PBEsol ΔSCF on r²SCAN+rVV10 geometries run on uncovered (0001) face of ruthenium, C atom (in C2H5; bonded to 2 H and C, and to 2 Ru of the surface) of reacted EtI (split into C2H5 (on Ru) and I (on Ru)), adsorbed at an areal density of 0.99/nm² (remark: its lab check passed, but had no case like this; other products may be lower) finished: Fermi-referenced C 1s XPS binding energy calibrated to a single measured peak = 284.10 eV
HSE06 run on tungstenite (tungsten(IV) sulfide) (P6_3/mmc), Ce incorporated on the W sublattice, each chemical potential set to the energy per atom of the pure element (remark: not converged with the cell's size; a lower state may be missing; a hybrid suits this metal reservoir poorly; not checked against measurements) finished: defect formation energy of the 0 charge state for E_F at the valence band edge = 0.56 eV
B2GP-PLYP-D3(BJ)//ωB97X-D3(BJ) run on gas-phase dissociative ionization e⁻ + SiMe2(NH2) → SiMe2 + NH2⁺ + 2 e⁻ (remark: not checked against measurements) finished: thermochemical onset at 0 K = 14.55 eV
r²SCAN on r²SCAN+rVV10 geometries run on vitreous As2Se3, reaction As-Se + H2O → As-OH + H-Se of one molecule with one As-Se bond, at one 2.4 Å bond selected for low transition-state and product energies, attacked As coordinated by 3 Se, leaving Se by 2 As, As–Se–As angle 86° (remark: the same calculation in r2SCAN+rVV10 missed its lab check on reaction energies; a learned potential made the glass; the molecule falls apart with next to no barrier) finished: product-state energy with the free molecule plus empty glass as the zero of energy (negative = more stable) = 0.48 eV
scalar-relativistic LDA run on an isolated pair of neutral Ca and In atoms, lowest electronic state found, classical scattering by the repulsive part of the potential, by centre-of-mass energy (remark: not checked against measurements) finished: σ_MT(E = 100 eV) = 4.49 Å², σ_MT(E = 300 eV) = 2.65 Å², σ_MT(E = 1000 eV) = 1.39 Å², σ_MT(E = 3000 eV) = 0.697 Å²
CCSD(T)//PBE0-D3(BJ) run on gas-phase reaction SnCl3(NHiPr) → SnCl3(NH2) + propene (remark: not checked against measurements) finished: enthalpy of reaction at 298 K = 71.4 kJ mol⁻¹
r²SCAN+rVV10 run on TiO2 (anatase, 8 f.u. cell, 2 Si in place of Ti), stress-free C2/m structure, one SQS configuration (remark: not checked against measurements) finished: ⟨Ti–X⟩ bond length = 1.936 Å, effective CN of Ti atoms = 5.9, ⟨Si–X⟩ bond length = 1.799 Å, effective CN of Si atoms = 6
HSE06 ΔSCF on r²SCAN+rVV10 geometries run on hydroxylated (001) surface of monoclinic HfO2 with 7.6 bridging OH groups per nm², O atom (in C2H3O2; bonded to C, and to Hf of the surface) of reacted acetic acid (split into C2H3O2 (on Hf) and H (on O)), adsorbed at an areal density of 0.95/nm² (remark: its lab check passed, but had no case like this; other products may be lower) finished: O 1s XPS binding energy referred to the vacuum level of the surface before adsorption and calibrated to a single measured peak = 536.75 eV, O 1s binding energy shift relative to the substrate peak = 1.44 eV